Computed values

Task: estimate the r2SCAN result for Ir3Ca5O12(21-30) in P-62m (terminated by O (out of CaO2) over O, Ir (out of CaIr) and Ca and, on the other side, terminated by CaO over Ca (out of CaIr), O, CaO (out of CaO2) and CaIr).
Answer: surface energy γ̄ (mean of top and bottom surfaces) 1.58 J/m^2 and average tensile surface stress (τ_11 + τ_22)/2 0.5 N/m

Task: estimate the r2SCAN+U result for TiCoBi2O6(10-14) in R3 (terminated by O over 2 O).
Answer: surface energy γ̄ (mean of top and bottom surfaces) 0.88 J/m^2 and average tensile surface stress (τ_11 + τ_22)/2 0.2 N/m

Task: estimate the r2SCAN result for the (100) surface of NiGe (nickel germanide) in C2/m (terminated by Ge over Ni and, on the other side, terminated by Ge over 2 Ni).
Answer: surface energy γ̄ (mean of top and bottom surfaces) 1.19 J/m^2 and average tensile surface stress (τ_11 + τ_22)/2 0.5 N/m

Q: What does r2SCAN give for IrScSr2O6(11-1) in C2/m (terminated by O over ScIrO2 and, on the other side, terminated by Sr2O2 over O)?
A: The surface energy γ̄ (mean of top and bottom surfaces) is 1.34 J/m^2 and the average tensile surface stress (τ_11 + τ_22)/2 is 0.9 N/m.

Task: estimate the r2SCAN result for V4SrO8(20-1) in C2/m (terminated by 2 O over V and, on the other side, terminated by O over O and 2 V).
Answer: surface energy γ̄ (mean of top and bottom surfaces) 0.85 J/m^2 and average tensile surface stress (τ_11 + τ_22)/2 0.5 N/m

Task: estimate the r2SCAN result for the (011) surface of UPtGe in Imm2 (ending in Ge over U and, on the other side, ending in Pt over U).
Answer: surface energy γ̄ (mean of top and bottom surfaces) 1.30 J/m^2 and average tensile surface stress (τ_11 + τ_22)/2 1.1 N/m

Q: What does r2SCAN give for SnAu3Sb2(101) in I4/mmm (terminated by a half layer of Sb over Au)?
A: The surface energy γ̄ (mean of top and bottom surfaces) is 0.68 J/m^2 and the average tensile surface stress (τ_11 + τ_22)/2 is 0.2 N/m.

Q: What does r2SCAN give for the (0001) surface of Ag3NSeO3 in R3c (ending in half a plane of Ag over Se and, on the other side, ending in half a plane of Ag over 3 O)?
A: The surface energy γ̄ (mean of top and bottom surfaces) is 0.59 J/m^2 and the average tensile surface stress (τ_11 + τ_22)/2 is 0.0 N/m.

Q: What does r2SCAN give for beta-V4As3(20-1) (terminated by V over VAs and, on the other side, terminated by VAs over VAs2)?
A: The surface energy γ̄ (mean of top and bottom surfaces) is 1.41 J/m^2 and the average tensile surface stress (τ_11 + τ_22)/2 is 0.5 N/m.

Task: estimate the r2SCAN result for Pt5Ba8(031) in Amm2 (terminated by a half layer of Ba over Pt and Ba and, on the other side, terminated by a half layer of Ba over Ba and Ba).
Answer: surface energy γ̄ (mean of top and bottom surfaces) 0.48 J/m^2 and average tensile surface stress (τ_11 + τ_22)/2 0.1 N/m

Task: estimate the r2SCAN+U result for Ti6Ba2O13(100) in C2/m (terminated by O over Ba and, on the other side, terminated by Ba over O).
Answer: surface energy γ̄ (mean of top and bottom surfaces) 1.00 J/m^2, occupied surface-state level above the bulk VBM 0.40 eV and average tensile surface stress (τ_11 + τ_22)/2 0.5 N/m

Q: What does r2SCAN give for Al4Pt3La2Si2(001) in Cmmm (terminated by Pt2Al2Si2 over La2PtAl2 and, on the other side, terminated by La2PtAl2 over Pt2Al2Si2)?
A: The surface energy γ̄ (mean of top and bottom surfaces) is 1.52 J/m^2 and the average tensile surface stress (τ_11 + τ_22)/2 is 0.9 N/m.

Q: What does r2SCAN give for ordered FeSe1.5S0.5(100) in Pm (terminated by S over Fe and, on the other side, terminated by Se over Fe)?
A: The surface energy γ̄ (mean of top and bottom surfaces) is 1.42 J/m^2 and the average tensile surface stress (τ_11 + τ_22)/2 is 1.6 N/m.

Q: What does r2SCAN give for Ir3Fe(001) in I4/mmm (terminated by 2 Ir over FeIr and, on the other side, terminated by FeIr over 2 Ir)?
A: The surface energy γ̄ (mean of top and bottom surfaces) is 3.08 J/m^2 and the average tensile surface stress (τ_11 + τ_22)/2 is 3.7 N/m.

Q: What does r2SCAN give for Co2Mn(010) in Cmcm (terminated by Co over Co and, on the other side, terminated by Co over Mn)?
A: The surface energy γ̄ (mean of top and bottom surfaces) is 2.48 J/m^2 and the average tensile surface stress (τ_11 + τ_22)/2 is 0.9 N/m.

Task: estimate the r2SCAN result for the (10-10) surface of SrRhTeO6 in P312 (ending in SrO2 over Rh and, on the other side, ending in Te over 2 O).
Answer: surface energy γ̄ (mean of top and bottom surfaces) 1.25 J/m^2 and average tensile surface stress (τ_11 + τ_22)/2 0.0 N/m

Task: estimate the r2SCAN result for the (10-10) surface of alarsite (aluminum arsenate) (terminated by a half layer of AlAs over 2 O).
Answer: surface energy γ̄ (mean of top and bottom surfaces) 1.25 J/m^2, occupied surface-state level above the bulk VBM 2.12 eV, offset of the empty surface band minimum below the bulk CBM 0.21 eV and average tensile surface stress (τ_11 + τ_22)/2 1.0 N/m

Task: estimate the r2SCAN+rVV10 result for La4B2CI5(001) in C2/m (terminated by I over La and, on the other side, terminated by I over I).
Answer: surface energy γ̄ (mean of top and bottom surfaces) 0.37 J/m^2 and average tensile surface stress (τ_11 + τ_22)/2 -0.1 N/m

Task: estimate the r2SCAN result for the (101) surface of Hf2Co2Ir2GaAl in P-4m2 (ending in 2 Co over GaAl and, on the other side, ending in 2 Hf over 2 Ir).
Answer: surface energy γ̄ (mean of top and bottom surfaces) 2.30 J/m^2 and average tensile surface stress (τ_11 + τ_22)/2 3.1 N/m

Q: What does r2SCAN give for RhMnSrGe2(101) in I-4m2 (terminated by Mn over Ge, Ge, Rh, Sr, Mn, Ge, Ge, Rh and Sr and, on the other side, terminated by Sr over Rh and Ge)?
A: The surface energy γ̄ (mean of top and bottom surfaces) is 1.17 J/m^2 and the average tensile surface stress (τ_11 + τ_22)/2 is 0.5 N/m.

Task: estimate the r2SCAN result for Ga3ZnCa4(001) in Pmm2 (terminated by Ca over Ga and, on the other side, terminated by Ca over Ga, Ga, Ca, Ca and Zn).
Answer: surface energy γ̄ (mean of top and bottom surfaces) 0.53 J/m^2 and average tensile surface stress (τ_11 + τ_22)/2 0.9 N/m

Task: estimate the r2SCAN+rVV10 result for Bi4Ba10O3(101) in I4/mmm (terminated by a half layer of BaO over Ba, BaO and Ba and, on the other side, terminated by a half layer of BaO over Ba and Bi).
Answer: surface energy γ̄ (mean of top and bottom surfaces) 0.54 J/m^2 and average tensile surface stress (τ_11 + τ_22)/2 0.8 N/m

Q: What does r2SCAN give for SnGaAu2La(101) in P4/nmm (terminated by 2 La over AuGa and, on the other side, terminated by AuGa over Au)?
A: The surface energy γ̄ (mean of top and bottom surfaces) is 1.05 J/m^2 and the average tensile surface stress (τ_11 + τ_22)/2 is 0.9 N/m.

Task: estimate the r2SCAN result for GaPtZr(11-22) in P-62c (terminated by Pt over ZrPt and, on the other side, terminated by Pt over Ga).
Answer: surface energy γ̄ (mean of top and bottom surfaces) 1.71 J/m^2 and average tensile surface stress (τ_11 + τ_22)/2 2.1 N/m

Q: What does r2SCAN give for Sn3Ga2La3(001) in Cmcm (terminated by a half layer of Ga over 2 La and, on the other side, terminated by a half layer of Ga over LaSn3)?
A: The surface energy γ̄ (mean of top and bottom surfaces) is 1.13 J/m^2 and the average tensile surface stress (τ_11 + τ_22)/2 is 0.8 N/m.

Task: estimate the r2SCAN result for AuSmGe(0001) in P63mc (terminated by a half layer of Sm over Au and, on the other side, terminated by a half layer of Sm over Ge).
Answer: surface energy γ̄ (mean of top and bottom surfaces) 1.37 J/m^2 and average tensile surface stress (τ_11 + τ_22)/2 0.6 N/m

Task: estimate the r2SCAN result for Ga4Ca(101) in I4/mmm (terminated by Ca over Ga and, on the other side, terminated by Ga over Ga and Ga).
Answer: surface energy γ̄ (mean of top and bottom surfaces) 0.80 J/m^2 and average tensile surface stress (τ_11 + τ_22)/2 1.3 N/m

Q: What does r2SCAN+rVV10 give for SnZnAg2Te2S2(111) in Fmm2 (terminated by Te over Sn and, on the other side, terminated by Ag over S and Zn)?
A: The surface energy γ̄ (mean of top and bottom surfaces) is 0.45 J/m^2 and the average tensile surface stress (τ_11 + τ_22)/2 is 0.1 N/m.

Q: What does r2SCAN give for filled skutterudite Ru4YP12(110) (terminated by a half layer of P over 2 P)?
A: The surface energy γ̄ (mean of top and bottom surfaces) is 1.62 J/m^2 and the average tensile surface stress (τ_11 + τ_22)/2 is 0.4 N/m.

Q: What does r2SCAN+U give for the (001) surface of CoP2O6 in C2/c (ending in 2 O over O and P)?
A: The surface energy γ̄ (mean of top and bottom surfaces) is 0.86 J/m^2, the occupied surface-state level above the bulk VBM is 0.19 eV and the average tensile surface stress (τ_11 + τ_22)/2 is -0.1 N/m.

Task: estimate the r2SCAN result for WC-type ruthenium monoboride(0001) (terminated by Ru over B and, on the other side, terminated by B over Ru).
Answer: surface energy γ̄ (mean of top and bottom surfaces) 4.09 J/m^2 and average tensile surface stress (τ_11 + τ_22)/2 -0.5 N/m

Task: estimate the r2SCAN result for the (112) surface of BaPdIn2Sn in I4mm (ending in Pd over BaIn2 and, on the other side, ending in Sn over BaIn2).
Answer: surface energy γ̄ (mean of top and bottom surfaces) 0.67 J/m^2 and average tensile surface stress (τ_11 + τ_22)/2 0.5 N/m